Calculated properties

crystal  symmetry  case  functional  magnetic moment [μB per atom]
O$_{6}$RuSr$_{3}$  C2/m  [100] axis strained uniaxially by -0.5%  HSE06  0.20